We ran DFT-HSE06 on a gallium dangling bond bonded to three N with Zn substituted for the gallium atom, near the interface of SiO₂ on the polar faces of Al₀.₂₅Ga₀.₇₅N (0.6 Å into the Al0.25Ga0.75N from interface 1, the metal face, (0001), of Al0.25Ga0.75N against SiO2) (remark: one site in one model; shallow levels aren't counted) and found that its stable charge across the gap of Al0.25Ga0.75N is 0.00 e. When F bound to the N vacancy in CNTi₂ in I4₁/amd (F next to 6 Ti, including the vacancy's formation, F taken from HF with release of H2, removed N referred to the pure element) is calculated with PBEsol on rescaled r²SCAN geometries (remark: not checked against measurements), the solution energy (without zero-point energy) is 2.01 eV and the solution energy (with zero-point energy from r2SCAN) is 1.94 eV. When a C atom (bonded to H and 2 C; C-C 1.39 to 1.41 Å; one of 2 alike) of adsorbed HfCp(NMe2)3 (with a ligand detached from its metal) on clean AlN(101̄0) slab (coverage 0.59 per nm²) is calculated with r²SCAN on r²SCAN+rVV10 geometries (remark: partly dissociated, with a bond stretched by over 18%; at best metastable, as a reacted form is lower), the Bader charge of C (ground state) is -0.10 e, the Bader charge of C (with the core hole, counting its charge) is -1.22 e, the adsorbate's gain of Bader electrons with the core hole (which overstates the charge transfer) is 0.22 and the range of the initial-state C 1s shifts over the like atoms (highest less lowest) is 0.07 eV. We ran r²SCAN+rVV10 on an I atom (no bond to the surface; accepting 3 H bonds from N; one of 2 alike) of reacted SiH2I2 (split into SiH2 (on N) and 2 × I (with no bond to the surface)) on NH/TiN(111) (1 ML, bulk-continuation N sites) (coverage 1.08 per nm²) (remark: an idealized termination; other products may be lower) and found that its shortest hydrogen-bond length from H to its acceptor (accepted from N) is 2.36 Å and its height above the adsorbate-free surface's top heavy atom is 3.0 Å. We ran rev-vdW-DF2 on the transition state for H penetration into the Ru(101̄1) surface (the most weakly bound atom of an adsorbed layer of 15.1 H atoms/nm² (10 per cell), with the others left on the surface, between its most stable site up to 2.15 Å deep and that 2.15 to 4.3 Å deep) and found that its largest displacement of a host atom (in the cell, from all its H atoms together) is 0.22 Å and its strain energy of the host lattice (in the cell, from all its H atoms together) is 0.62 eV. When an O atom (bonded to H and O, and to In of the surface) of intact adsorbed H2O2 on clean InP(110) slab (coverage 0.68 per nm²) is calculated with HSE06 ΔSCF on r²SCAN+rVV10 geometries (remark: not checked against measurements; at best metastable, as a reacted form is lower; less sure, as electrons probably drifted into a level that the hole pulls down), the core-level O 1s binding-energy shift (relative to O bonded to H and O in gaseous H2O2) is -2.05 eV. When gaseous Fe(NO)2 (name: dinitrosyliron) is calculated with CCSD(T)//ωB97X-D3(BJ) (remark: not checked against measurements), the vertical ionization energy is 8.14 eV. We ran DFT-r2SCAN on an In atom (with a share of the trapped electrons; neighbours O at 2.21, 2.23, 2.27 and 2.42 Å; nearest metal Zn at 2.75 Å; 1.99 Å from the defect) at an O vacancy holding one H (charge -1; as H on metal; the missing O was bonded to 1 In and 3 Zn; nearest metals Zn at 1.3 Å, In at 2.0 Å, Zn at 2.1 Å, Zn at 2.3 Å and Zn at 3.1 Å) in amorphous indium-zinc oxide (1:3 In:Zn) (remark: not checked against measurements; a learned potential made the glass; it may ionize in a larger cell; metals trap two of the electrons, and in HSE06 such forms are almost never as stable as charge +1; without the cell's charged background, about 0.2 eV higher per unit of positive charge; with the core hole its sign may differ) and found that its initial-state In 1s binding-energy shift (relative to its element's mean in the defect-free film) is 0.35 eV and its initial-state In 1s binding-energy shift (relative to the same atom without the defect) is 0.16 eV. When a magnesium vacancy neighboring gallium at the magnesium position in MgO (charge +1, spin 1, about C2v symmetry, nucleus: Mg with 6 O at 2.06 to 2.14 Å, 2.14 Å from the atom with the most spin, mean of 4 alike) is calculated with DD-PBE0 on HSE06 geometries (remark: the isotropic part lacks core polarization), the isotropic ²⁵Mg hyperfine coupling a is 1.02 MHz and the axial ²⁵Mg hyperfine coupling b (A∥ = a + 2b) is -0.12 MHz. We ran LC-ωPBE-D3(BJ)/SMD//B3LYP-D4 on the aqueous cleavage of the Si-N bond of SiF3-NHSi(CH3)3 (a cluster model of SiCN) by water (3 further explicit waters, in pure water, associative path) (remark: this method missed its lab check; rough, as its top isn't a saddle; ωB97M-V's Si-N barriers are far below those from measured etch rates) and found that its Gibbs energy barrier at 25 °C (largest rise from the reactants or any minimum reached first) is 34.8 kJ/mol and its log10 of the Eyring rate per bond in s⁻¹ (25 °C, in pure water) is 6.7. When the transition state of the gas-phase abstraction VOCl3 + CH3 → VOCl2 + CH3Cl (doublet path) is calculated with ωB97X-D3(BJ), the V-Cl distance (breaking bond) is 2.13 Å, the V-Cl Mayer bond order (breaking bond) is 1.04, the C-Cl distance (forming bond) is 2.58 Å and the C-Cl Mayer bond order (forming bond) is 0.18. We ran DFT (LDA) on a (001)-oriented anatase TiO₂/ZrO₂ superlattice (2 and 1 cation planes in turn, stress-free, space group C2/c, the ideal anatase cell's axes a ≤ b) (remark: the same calculation in r2SCAN+rVV10 missed its lab check; one mode may be slightly unstable) and found that its soft-mode frequency along a is 151 cm-1, its soft-mode frequency along b is 151 cm-1, its soft-mode frequency along c is 151 cm-1, its soft-mode share of the ionic permittivity along a is 0.10, its soft-mode share of the ionic permittivity along b is 0.10 and its soft-mode share of the ionic permittivity along c is 0.11.